PBEsol+D3(BJ) run on KCdSbCl₆ (space group P312) finished: volume = 28.2 Å^3/atom